First-principles data

At the DFT-PBEsol level, rhombohedral In2Ga3P5 (R3m, #160) shows a calculated band gap of 0.8 eV. In experiments on Ga0.6In0.4P (alloy, F-43m), the optical gap is 1.85 eV (continuous film 3-3.5 nm thick on GaP(111), made by In ion implantation and annealing, optical absorption edge extrapolation).
According to MACE-MPA-0 (machine-learned potential), rhombohedral NaLiNb2O6 (R3, #146) ((11-20) plane strained biaxially by -0.75%) has an energy relative to the unstrained cell of 0.758 meV/atom and a mean in-plane stress, positive in tension of -1.381 GPa.
At the rev-vdW-DF2 level, orthorhombic CuPb3O4 (Fmm2, #42) (remark: doubtful) shows a mean electron mass of 0.72 electron masses.
At the PET-OMat-S (machine-learned potential) level, PdPtSi (P-62m) shows a lowest optical phonon at the zone centre (negative if imaginary) of 42.39 cm⁻¹.